Formula	Symmetry	Functional	Remark	Mixing enthalpy with respect to I4/mmm CaAu2Si2 and I4/mmm BaAu2Si2 [meV per atom]
orthorhombic BaCaAu4Si4	Cmmm, #65	optB88-vdW	doubtful: it includes the strain energy of another functional's geometry	15.87